Calculated properties

We ran rev-vdW-DF2 on a parallel bilayer of H-MoTe2 in AbA BcB stacking (under a vertical pressure of 2 GPa, sites lettered from the bottom, anions in capitals) (remark: not checked against measurements) and found that its valence band edge E_v relative to the vacuum above the top surface is -4.877 eV and its CBM vs. vacuum (top surface) is -4.099 eV.
We ran rev-vdW-DF2 with spin-orbit coupling on a 4-layer stack of GaSe in AbbA BccB AbbA BccB stacking (stacking notation starts at the bottom, capitals mark anions) (remark: not checked against measurements) and found that its valence band edge vs. the vacuum level above the top surface (at 0.11 of the way along Γ→K) is -5.414 eV, its contribution of layer 1 from the bottom to the valence band maximum is 15 %, its contribution of layer 2 from the bottom to the valence band maximum is 35 %, its contribution of layer 3 from the bottom to the valence band maximum is 35 %, its contribution of layer 4 from the bottom to the valence band maximum is 15 % and its conduction band minimum at Γ relative to the top vacuum level is -4.410 eV.
When a bilayer of WSSe (S-W-Se from the bottom) in AbA BaB stacking (stacking notation starts at the bottom, capitals mark anions) is calculated with optB86b-vdW (remark: not checked against measurements), the valence band edge E_v relative to the vacuum above the top surface is -4.537 eV and the CBM vs. vacuum (top surface) is -3.495 eV.
When a 5-layer stack of BN in Ab Ba Cb Ba Ab stacking (stacking notation starts at the bottom, capitals mark anions) is calculated with DFT (LDA) (remark: not checked against measurements), the valence band edge E_v relative to the vacuum above the top surface is -6.035 eV and the CBM vs. vacuum (top surface) is -1.990 eV.
When a 4-layer stack of MoS2 in AbA BcB AbA BaB stacking (sites lettered from the bottom, anions in capitals) is calculated with rev-vdW-DF2 with spin-orbit coupling (remark: not checked against measurements), the VB edge position at Γ relative to E_vac on the upper side is -5.518 eV, the contribution of layer 1 from the bottom to the valence band maximum is 13 %, the contribution of layer 2 from the bottom to the valence band maximum is 49 %, the contribution of layer 3 from the bottom to the valence band maximum is 33 %, the contribution of layer 4 from the bottom to the valence band maximum is 6 % and the E_C − E_vac,top at 0.53 of the Γ→K path is -4.562 eV.
When monolayer PtS2 on monolayer HfS2 (parallel, AbC BcA stacking) (stacking order: bottom → top, anions: uppercase, in-plane lattices: strained to match) is calculated with rev-vdW-DF2 with spin-orbit coupling (remark: not checked against measurements), the valence band edge vs. the vacuum level above the top surface (at 0.30 of the way along Γ→K) is -6.352 eV, the contribution of layer 1 from the bottom to the valence band maximum is 18 %, the contribution of layer 2 from the bottom to the valence band maximum is 82 %, the CB edge position (M point) vs. top vacuum level is -5.426 eV, the layer-resolved CBM weight (layer 1, numbered bottom to top) is 99 % and the layer-resolved CBM weight (layer 2, numbered bottom to top) is 1 %.
We ran optB86b-vdW on an antiparallel HfS2 homobilayer with the stacking sequence AbC AcB (P = 1 GPa along the layer normal, ABC notation starting at the bottom, uppercase for anion sites) (remark: not checked against measurements) and found that its valence band edge E_v relative to the vacuum above the top surface is -6.420 eV and its CBM vs. vacuum (top surface) is -5.305 eV.
When 2D GeSe (monolayer, SnS prototype) (zigzag strain: +4%, armchair axis: fixed, ions relaxed, initial structure: polar) is calculated with PBEsol with spin-orbit coupling (remark: not checked against measurements; another form is lower than the polar one), the valence band edge vs. the vacuum level above the top surface (at 0.75 of the way along Γ→Y) is -4.707 eV and the conduction band minimum relative to the vacuum above (at 0.80 of the way from Γ to X) is -3.716 eV.
When 1L-MoSe2/1L-WSe2/1L-MoSe2 (AbA BaB AbA) (stacking order: bottom → top, anions: uppercase, in-plane lattices: strained to match) is calculated with rev-vdW-DF2 with spin-orbit coupling (remark: not checked against measurements), the valence band maximum at the K point with respect to the top-surface vacuum level is -5.145 eV, the contribution of layer 1 from the bottom to the valence band maximum is 2 %, the contribution of layer 2 from the bottom to the valence band maximum is 96 %, the contribution of layer 3 from the bottom to the valence band maximum is 2 %, the E_C − E_vac,top at 0.53 of the Γ→K path is -4.218 eV and the layer-resolved CBM weight (layer 1, numbered bottom to top) is 30 %.
When a 3-layer stack of WSi2N4 in AbBcBbA BcCaCcB CbBaBbC stacking (stacking notation starts at the bottom, capitals mark anions) is calculated with optB86b-vdW (remark: not checked against measurements), the valence band edge E_v relative to the vacuum above the top surface is -5.164 eV and the CBM vs. vacuum (top surface) is -3.234 eV.
We ran rev-vdW-DF2 on the InSe/Al2Te3 heterobilayer with polar α-In2Se3-type Al2Te3 (commensurate 1×1 on 1×1 cell with the polar layer strained, its dipole moment away from InSe, contact on its octahedrally coordinated side) (remark: not checked against measurements) and found that its valence band edge E_v relative to the vacuum above the top surface is -5.660 eV and its CBM vs. vacuum (top surface) is -4.869 eV.
When bilayer 3R-WS2 with stacking sequence AbA-BcB from bottom to top (P = 0.5 GPa along the layer normal, ABC notation starting at the bottom, uppercase for anion sites) is calculated with HSE06 on r²SCAN+rVV10 geometries (remark: not checked against measurements), the VB edge position at Γ relative to E_vac on the upper side is -5.728 eV, the contribution of layer 1 from the bottom to the valence band maximum is 47 %, the contribution of layer 2 from the bottom to the valence band maximum is 53 %, the K-point conduction-band minimum (CBM) measured from the upper-surface vacuum level is -3.868 eV, the layer-resolved CBM weight (layer 1, numbered bottom to top) is 100 % and the layer-resolved CBM weight (layer 2, numbered bottom to top) is 0.00 %.